Crystal, Space group, System, Method, Remark, Result
HfTiMoCo, "F-43m, No. 216", "iron-on-cobalt substitution (Fe_Co), 1-in-8 replacement", r2SCAN, -, electron spin polarization in an energy window around EF -11.23 %; largest atomic spin magnetic moment 2.896 Bohr magnetons
AuCu₃, "P6₃/mmc, No. 194", "manganese-on-copper substitution (Mn_Cu), 1-in-18 replacement", BEEF-vdW, -, electron spin polarization in an energy window around EF -8.40 %; M_tot per cell 3.909 Bohr magnetons; largest atomic spin magnetic moment 3.780 Bohr magnetons
Hf₂Ti₂VSe₁₀, -, "arsenic-on-selenium substitution (As_Se) (next to 1 Hf and 2 Ti) in a sheet, As doping level: 5%", PBEsol, "doubtful: the cells may differ in a second way, such as a distortion that only some of them made, so their differences needn't come from the stated change", electron spin polarization in an energy window around EF 12.00 %; M_tot per cell 0.784 Bohr magnetons; largest atomic spin magnetic moment 0.676 Bohr magnetons
Cu, -, "chromium substitutional (Cr_Cu), 1-in-27 replacement", LDA, doubtful, electron spin polarization in an energy window around EF -0.03 %
Mg8MnNi15, R-3m, -, LDA, doubtful, electron spin polarization in an energy window around EF 0.83 %
Mo₂V₂S₃Se₅, "Pm, No. 6", "chromium-on-molybdenum substitution (Cr_Mo) (next to 4 S and 2 Se), 1-in-4 replacement", r2SCAN+rVV10, -, electron spin polarization in an energy window around EF -25.92 %; largest atomic spin magnetic moment 2.094 Bohr magnetons
Sc3RhCo2, P4/mmm, -, HSE06, -, electron spin polarization in an energy window around EF 20.19 %; largest atomic spin magnetic moment 1.352 Bohr magnetons
ZrAuCu, -, "(100) film, about 8 Å thick, with Pt for the outermost Au", PBEsol, -, electron spin polarization in an energy window around EF 10.48 %
SrLaNiO4, I4mm, "(100) surface, 9.5 Å film", HSE06, doubtful, electron spin polarization in an energy window around EF 100 %
Cu₂Al₅, -, "(101) film, approx. thickness 8 Å, Co instead of the outermost Cu", AM05, -, electron spin polarization in an energy window around EF -31.23 %
Zr₅MnSb₃, "P6₃/mcm, No. 193", "titanium-on-zirconium substitution (Ti_Zr) (8-fold site), 1-in-20 replacement", PBEsol, "doubtful: the cells may be in different spin or electronic states, so their differences needn't come from the stated change", electron spin polarization in an energy window around EF -0.03 %; M_tot per cell 3.928 Bohr magnetons; largest atomic spin magnetic moment 2.661 Bohr magnetons
L21 TbPd₂Sn(110) surface, -, slab thickness = 9.5 Å, PBEsol, -, electron spin polarization in an energy window around EF -74.52 %; largest atomic spin magnetic moment 5.859 Bohr magnetons
Fe5O8, C2/m, "(100) surface, 4.8 Å film", r2SCAN, -, electron spin polarization in an energy window around EF -99.20 %; largest atomic spin magnetic moment 3.426 Bohr magnetons
Mg₂VO₄, "Fd-3m, No. 227", "palladium-on-vanadium substitution (Pd_V), 1-in-4 replacement", PBEsol, -, electron spin polarization in an energy window around EF 27.97 %
Sc₆IrCo₅(010) surface, "Cmmm, No. 65", slab thickness = 13.1 Å, r2SCAN+rVV10, doubtful, electron spin polarization in an energy window around EF -15.59 %
HfZrV₂Se₈, "C2/m, No. 12", -, rVV10, "doubtful: differences from other cells or methods may come from unequal k-meshes, smearings or other settings", electron spin polarization in an energy window around EF 69.24 %
Ni₄AuIn, "F-43m, No. 216", "neutral missing nickel atom (V_Ni), calculated in a cell of 24 atoms", HSE06, doubtful, electron spin polarization in an energy window around EF -25.60 %; M_tot per cell 8.966 Bohr magnetons
6R-TaSe₂, -, "chromium-on-tantalum substitution (Cr_Ta) (site 1 of 2), 1-in-8 replacement", PBEsol, -, electron spin polarization in an energy window around EF -1.63 %; M_tot per cell 2.629 Bohr magnetons; largest atomic spin magnetic moment 3.068 Bohr magnetons
cubic Laves phase YbCo₂, -, "neutral missing ytterbium atom (V_Yb), calculated in a cell of 24 atoms", PBEsol, -, electron spin polarization in an energy window around EF -62.94 %; largest atomic spin magnetic moment 1.538 Bohr magnetons
MgVF6, R-3, "O substituting for F, 1 in 24", PBEsol, -, electron spin polarization in an energy window around EF 89.76 %; M_tot per cell 3 Bohr magnetons; largest atomic spin magnetic moment 0.811 Bohr magnetons
CoPt2, I41/amd, "(001) surface, 22.9 Å film", r2SCAN, -, electron spin polarization in an energy window around EF -37.71 %; largest atomic spin magnetic moment 2.304 Bohr magnetons
α′-Ag₃In, -, "chromium-on-silver substitution (Cr_Ag), 1-in-24 replacement", PBEsol, -, electron spin polarization in an energy window around EF 2.04 %; largest atomic spin magnetic moment 3.679 Bohr magnetons
PtNiCu₂, "P4mm, No. 99", -, HSE06, doubtful, electron spin polarization in an energy window around EF -21.25 %; largest atomic spin magnetic moment 1.198 Bohr magnetons
VSe₅, -, "niobium-on-vanadium substitution (Nb_V) in a sheet, 1-in-6 replacement", r2SCAN+D3(BJ), -, electron spin polarization in an energy window around EF 15.37 %; M_tot per cell 4.088 Bohr magnetons; largest atomic spin magnetic moment 1.308 Bohr magnetons